DFT results

1. Mo2STe3 (space group P-3m1): r2SCAN+rVV10 lowest optical-branch frequency at the BZ center (negative for an imaginary mode) 15.56 cm-1
2. InAlPSb (space group Pmm2), on the lattice of InAlAsSb: HSE06 hybrid DFT lowest optical-branch frequency at the BZ center (negative for an imaginary mode) 42.18 cm-1
3. BaZnO2 (space group Cmcm), -1% biaxial strain in the (010) plane: r2SCAN meta-GGA lowest optical-branch frequency at the BZ center (negative for an imaginary mode) 84.38 cm-1, average high-frequency dielectric constant 4.132, long-wavelength refractive index n∞ averaged over polarisation directions 2.033
4. TiCl2 (space group R3m): HSE06+D3 lowest optical-branch frequency at the BZ center (negative for an imaginary mode) 205.7 cm-1